α-quartz SiO2(0001) with 9.7 geminal silanols per nm², reaction O-H* + AlMe3 → O-AlMe2* + CH4 (first ligand exchange), 1.44 nm² cell by rev-vdW-DF2//r2SCAN+rVV10 (remark: r2SCAN+rVV10 missed its lab check on barriers) → Ea from the adsorbed state 0.52 eV, energy of the transition state above the separated reactants -0.32 eV, reverse barrier height with respect to the products in their adsorbed state 1.74 eV, max(Ej − Ei) over all states i and later states j of the reaction path, including the desorbed state 0.52 eV
4H-silicon carbide, silicon-site vanadium complexed with silicon-site arsenic, Si_h–Si_k site pair, M(q = +2) = 0 μ_B, M(q = +1) = 1 μ_B by HISS (remark: the pair isn't bound at some charges; this method missed its lab check) → E(2+/1+) - E_VBM 0.50 eV, E_CBM - E(2+/1+) 3.18 eV
OH-terminated anatase TiO₂(001) (4.7 terminal OH nm⁻²), surface O atom (bonded to 2 Ti, and to Ti of the adsorbate; 1.0 Å below the adsorbate-free surface's top heavy atom) beside the adsorbed product of the step O-Ti(OMe)3* + H2O → O-Ti(OH)(OMe)2* + MeOH (earlier: Ti(OMe)4 monomer binds at O-H and loses OMe as MeOH), surface coverage 0.78 nm⁻² by HSE06 ΔSCF on r2SCAN+rVV10 geometries (remark: its lab check passed, but had no case like this; the real surface's full reconstruction is left out; the product may have lower forms) → binding energy Eb of the oxygen 1s level with respect to the vacuum level of the surface without adsorbates (calibrated to one measured line) 535.36 eV, O 1s chemical shift referenced to the substrate's own O 1s line -0.39 eV
GaN (gallium nitride), vacancy–phosphorus defect pair (VN–PN), spin state with total moment 1 μB for defect charge +2 and 0 μB for defect charge +1 by DD-r2SCAN (remark: one charge is never the lowest (negative U); such values missed their lab check) → PL FWHM (0 K, electron capture, initial charge +2) 0.41 eV
Mg/Mo-codoped HfO₂ in the antipolar Pbca phase, 6.25 cation% Mg and 6.25 cation% Mo, stress-free, Hf₂₈Mg₂Mo₂O₆₄ SQS supercell, one configuration by DFT-r2SCAN (remark: not checked against measurements) → pseudocubic short-axis length 4.986 Å, intermediate-length cell edge in the pseudocubic setting 5.053 Å, longest pseudocubic lattice parameter 5.210 Å
second TS in the Si-O bond-breaking reaction of the SiGe model cluster SiH(GeH₃)₂-OH with HF₂⁻(aq), 3 further explicit waters, etchant at 1 mol/L, associative path; at this point: Si-O breaks and 2 H transfers by ωB97M-V/SMD//B3LYP-D4 → bond order (Wiberg) of the Si–O linkage to the departing fragment 0.38, IAO atomic charge at the Si centre 0.84 e, IAO atomic charge on the departing O atom -0.79 e
HfC (hafnium carbide) (Fm-3m), gold diffusion via vacancies, replacing carbon, with a carbon-site vacancy as its partner by RPBE on r2SCAN geometries (remark: not checked against measurements) → solute–vacancy binding energy (positive = attractive) 0.16 eV
an extra Br atom in amorphous Ta2N, in one cell, at the most stable site, with nearby atoms Ta 2.64, Ta 2.66, Ta 2.73, Ta 2.77, Ta 2.90, Ta 3.29, Ta 3.29 Å away by DFT-r2SCAN (remark: a most stable site has a host atom moved to another place, and a lower one may have been missed; a learned potential made the glass) → Bader charge on Br -0.79 e, approximate volume change per added Br atom 17.9 Å³, maximum host-atom displacement (Ta atom) 3.77 Å
gas-phase dissociation ScEt2(OH) → ScEt(OH) + C2H5 by ωB97M-V//ωB97X-D3(BJ) (remark: not checked against measurements) → ΔE_diss(0 K) 2.84 eV
P21/c HfO₂ co-doped with 6.25% La on the cation sublattice and 3.12% H on the anion sublattice, stress-free, Hf₃₀La₂O₆₂H₂ SQS supercell, one configuration by DFT-PBEsol (remark: not checked against measurements) → energy relative to the polar orthorhombic Pca2_1 phase -30.8 meV per formula unit
reaction CoCp(CO)2* → Co(CO)2* + (Cp)* on Co/Si-terminated CoSi(100) precovered with 14.1 Si per nm², slab area 1.56 × 10⁻¹⁴ cm² per cell by r2SCAN+rVV10//rev-vdW-DF2 (remark: the same calculation in rev-vdW-DF2 missed its lab check on clean surfaces' barriers; the barrier may be too high, as the path starts above the reactants' lowest state; the surface itself rearranges; DFT didn't follow the whole path; the slab's lower magnetic state isn't used) → Ea,app (from the gas-phase reactant) -0.77 eV
amorphous In-Zn oxide (In:Zn = 5:1), In atom (bonded to 6 O; 3.64 Å from the defect) at two interstitial H from a split H2 (charge 0; as one H on metal and a hydroxyl; the metals nearest to either H are In at 1.8 Å, Zn at 2.3 Å, Zn at 2.4 Å, In at 2.8 Å and In at 2.8 Å) by DFT-r2SCAN (remark: such values missed their lab check, which had only other elements; a learned potential made the glass) → ¹¹⁵In nuclear quadrupole coupling constant (C_Q) 116 MHz, ηQ 0.70
Si (silicon), tellurium–carbon defect pair (TeSi–CSi), charge +1, spin 1/2, about C3v symmetry, nucleus: C with 3 Si at 1.92 Å, part of the defect and with the most spin by DFT-HSE06 (remark: sensitive to the k-mesh; rough, as it's sensitive to the k-mesh) → smallest-magnitude principal component of the carbon-13 HFC tensor 31.6 MHz, ¹³C hyperfine tensor eigenvalue with the second-largest absolute value 31.6 MHz, largest-magnitude principal component of the carbon-13 HFC tensor 193 MHz, core-polarization contribution to the ¹³C isotropic hyperfine coupling constant -64.8 MHz
aqueous cleavage of the Si-O bond of Si(C(CH3)3)(OH)2-OSiH3 (a cluster model of a low-k film or a silane's monolayer) by water (helped by H3PO4), with 3 extra explicit water molecules and 1 M etchant, via an associative route by ωB97M-V/SMD//B3LYP-D4 (remark: this method missed its lab check) → gas-phase electronic energy term in the Gibbs free energy barrier ΔG‡ at 25 °C 78.0 kJ/mol, continuum solvation component of the Gibbs free energy barrier at 25 °C -41.8 kJ/mol, zero-point component ΔE_ZPE of the Gibbs activation energy at 25 °C 17.8 kJ/mol, thermal enthalpy correction to ΔG‡ (excluding ZPE) at 25 °C -2.6 kJ/mol, entropic contribution (−TΔS‡) to the Gibbs free energy of activation at 25 °C 63.5 kJ/mol
TaSi2 (P6222), Nb migration by the vacancy mechanism, on Ta's site, paired with a vacancy of Ta by DFT-r2SCAN (remark: this method missed its lab check; an upper bound) → activation energy of diffusion at a fixed vacancy concentration 5.69 eV
hydroxylated monoclinic ZrO2(-111), with 4.5 bridging OH per nm², Hf atom (in C16H41HfN4; bonded to 4 N, and to O of the surface) of reacted Hf(NEt2)4 (turned into C16H41HfN4 (with H from the slab, on O)), coverage 0.56 per nm² by HSE06 ΔSCF on r2SCAN+rVV10 geometries (remark: its lab check passed, but had no case like this; its calibration, in a metal, may not carry over; other products may be lower; less sure for a transition metal in a compound) → binding energy Eb of the hafnium 4f7/2 level with respect to the vacuum level of the surface without adsorbates (calibrated to one measured line) 20.07 eV
reaction Rh(acac)(cod)* → Rh(cod)* + acac* on Rh(111) precovered with 5.7 CO per nm², 1.57 nm² cell, acac: acetylacetonate, cod: 1,5-cyclooctadiene by optB88-vdW//rev-vdW-DF2 (remark: the same calculation in rev-vdW-DF2 missed its lab check on clean surfaces' barriers; DFT didn't follow the whole path; the clean surface's value is doubtful) → transition-state energy relative to that on the clean surface, both referenced to the gas phase -0.35 eV
dissociation of adsorbed SiCl₂I₂ into adsorbed SiClI₂ and Cl on Ni/Si-terminated NiSi(010) (b < a < c setting) by harmonic transition-state theory on RPBE//rev-vdW-DF2 (remark: the path may rise further; only an estimate, as no saddle converged; the reactant is unbound in this method, so this means little) → 200 °C forward rate constant, log10(k/s⁻¹) 9.6, 300 °C forward rate constant, log10(k/s⁻¹) 10.0, 400 °C forward rate constant, log10(k/s⁻¹) 10.3
baddeleyite-type hafnium oxide, nitrogen–zirconium defect pair (Nᵢ–Zr_Hf), charge +1, atom: O with 1 N at 1.46 Å, 2 Hf at 2.13 to 2.36 Å and 1 Zr at 2.23 Å, 1.5 Å from the defect by r2SCAN ΔSCF (remark: such values missed their lab check) → oxygen 1s core-electron binding energy minus its value at the same site in the defect-free lattice 2.40 eV, O 1s BE shift referenced to the mean over O sites in the pristine host 2.16 eV, initial-state contribution to the O 1s core-level shift relative to the same site in the perfect crystal 2.43 eV, final-state contribution to the O 1s core-level shift relative to the same site in the perfect crystal -0.03 eV
amorphous In-Zn-O with In:Zn = 1:1, O atom (bonded to 3 In and 1 Zn; 3.06 Å from the defect) at an O vacancy holding one H (charge +1; as H on metal; the missing O was bonded to 2 In and 2 Zn; nearest metals Zn at 1.9 Å, In at 2.1 Å, Zn at 2.6 Å, In at 3.0 Å and In at 3.6 Å) by HSE06 on r2SCAN geometries (remark: such values missed their lab check; a learned potential made the glass) → C_Q(¹⁷O) -2.00 MHz
amorphous In-Ga-Zn oxide (In:Ga:Zn = 3:1:1), O atom (bonded to 2 In and 1 Ga; 1.82 Å from the defect) at interstitial H (charge +1; as a hydroxyl; nearest metals Zn at 2.4 Å, Zn at 2.4 Å, In at 2.7 Å, In at 2.9 Å and Ga at 3.0 Å) by LAK on r2SCAN geometries (remark: such values missed their lab check; a learned potential made the glass) → C_Q(¹⁷O) 3.39 MHz
gas-phase dissociative ionization e⁻ + NbCl5(NCMe) → NbCl4(NCMe)⁺ + Cl + 2 e⁻, NCMe: acetonitrile by r2SCAN-D4//ωB97X-D3(BJ) (remark: not checked against measurements) → thermochemical reaction threshold ΔE(0 K) 9.93 eV
H-covered InP(001)-2×2, reaction Zn(CH3)2(g) + H* → ZnCH3* + CH4(g) (exchange with a surface group; the molecule's C atom bonds to the surface group's H atom, and the rest of the molecule stays on the surface) at a surface P atom, 1 H atom per dimer, A_cell = 1.39 nm² by RPBE//r2SCAN+rVV10 (remark: not checked against measurements) → energy of the adsorbed products relative to the separated reactants, before desorption -0.88 eV, energy of desorption of the gaseous product -0.07 eV
otherwise clean InN(10-10), reaction Ga(CH3)2* + H* → GaCH3* + CH4(g) (elimination from an adsorbed fragment; the group's CH3 leaves with the other site's H) at two bonded surface atoms (In-H and N-Ga(CH3)2), 1.61 nm² cell by RPBE//r2SCAN+rVV10 (remark: not checked against measurements; a carrier lies partly on the slab's underside; the surface rearranged as it relaxed) → reaction energy with products at infinite separation -0.44 eV, energy of reaction to the adsorbed products (desorption not included) -0.29 eV, energy of desorption of the gaseous product -0.15 eV